Calculated properties

Mg8Ag2In intermetallic (No. 44), (010) face, film 7.1 angstroms in thickness by LDA (remark: doubtful: it includes the strain energy of another functional's geometry) → surface energy 1.0 J/m²
In3Al2N5 (indium aluminum nitride) (No. 166), In_Al (q = 0) defect, 70-site supercell, all Δμ = 0 relative to the elemental phases by LDA (remark: doubtful: it includes the strain energy of another functional's geometry) → formation energy 3.0 eV
KNa2CrO4 (potassium sodium chromium oxide) (No. 121), (100) face, film 14.4 angstroms in thickness by PBEsol → net magnetic moment 0.1 μB per atom
SrMgRh4 intermetallic (No. 216), O_i (q = 0) defect, 24-site supercell, all Δμ = 0 relative to the elemental phases by PBEsol → formation energy -1.7 eV
RbAgI2 (rubidium silver iodide) (No. 119), Va_Ag (q = 0) defect, 36-site supercell, all Δμ = 0 relative to the elemental phases by r2SCAN+rVV10 → formation energy 1.2 eV
Mg4Pd5Sn6 (Cm) by SOGGA11 → density of states within about 0.4 eV of the Fermi level 0.394 states/eV per atom
scrutinyite (PbO2), Ga_Pb defect, 1 of 8 replaced by LDA → net spin moment of the cell 1.074 μB, largest spin moment on one atom 0.493 μB
In6AlSb7 (indium aluminum antimonide) (No. 44), Al_Sb (q = 0) defect (site 4 of 4), 28 atoms/cell by PBEsol → calculated gap between filled and empty levels 0.000 eV
MoRu2Ni (P4/mmm), Fe substituting for Ru, 1 in 16 by r2SCAN+rVV10 → density of states within about 0.4 eV of the Fermi level 0.724 states/eV per atom, spin polarisation near the Fermi level 0.56 %, net spin moment of the cell 2.589 μB, largest spin moment on one atom 2.742 μB
Zr2TiSiO8 (Pm) by r2SCAN → formation energy -3.2 eV per atom
ScNiC2 (scandium nickel carbide) (No. 129), (100) face, film 5.0 angstroms in thickness by SG4 → work function 3.7 eV
FeMn2S4 (iron manganese sulfide) (No. 8) by PBEsol (remark: doubtful: the average over energy may be far from the value at the Fermi level itself, and can even change the other way) → density of states within about 0.4 eV of the Fermi level 0.712 states/eV per atom
Ga4PAs2Sb (No. 111), P_As (q = 0) defect, 32 atoms/cell by HSE06 → calculated widest gap near the Fermi level 0.868 eV, calculated gap between filled and empty levels 0.868 eV
SnVS3Te (No. 156), S_Sn (q = 0) defect, 24 atoms/cell by r2SCAN+D3(BJ) → mean outward shift of the defect site's first shell of neighbours -0.083 Å, largest shift of a host atom 0.093 Å
FePd2O6 (P-31m), sheet, 2 layers by rVV10 → largest spin moment on one atom 1.668 μB
TaOI2, Va_I (q = 0) defect (site 1 of 2) in a sheet, 32 atoms/cell by HLE16 → calculated widest gap near the Fermi level 0.876 eV, calculated gap between filled and empty levels 0.000 eV
Ti2SnN (P63/mmc) by r2SCAN+SOC → density of states within about 0.4 eV of the Fermi level 0.632 states/eV per atom
CsCrSe2 (R-3m), neutral Se vacancy, 52-atom cell, from the pure elements by SevenNet-0 (machine-learned potential) → formation energy 2.1 eV
ScTi2VO6 (scandium titanium vanadium oxide) (No. 146), Va_Ti (q = 0) defect (site 2 of 2), 40 atoms/cell by HSE06 → density of states within about 0.4 eV of the Fermi level 0.044 states/eV per atom, spin polarisation near the Fermi level 67.03 %, net spin moment of the cell 12 μB, largest spin moment on one atom 2.129 μB
Ba2BiNbO6 (barium bismuth niobium oxide) (No. 87), Va_Nb (q = 0) defect, 40-site supercell, all Δμ = 0 relative to the elemental phases by r2SCAN (remark: doubtful) → formation energy 11.1 eV
GaAuBrI3 (No. 1), sheet, 2-layer by rev-vdW-DF2 (remark: doubtful) → mean electron effective mass 1.65 electron masses
VCdI4 (vanadium cadmium iodide), neutral vanadium antisite on the I site (next to 1 Cd and 2 V) in a sheet, 36 atoms/cell by WC → calculated widest gap near the Fermi level 0.460 eV, calculated gap between filled and empty levels 0.460 eV
Ba2SnTe3 (barium tin telluride) (No. 164), Li_i (q = 0) defect, 24-site supercell, all Δμ = 0 relative to the elemental phases by LDA (remark: doubtful: it includes the strain energy of another functional's geometry) → formation energy -0.4 eV
Sn3Pb5S4Se4 (No. 25) by MACE-MPA-0 (machine-learned potential) → formation energy -0.5 eV per atom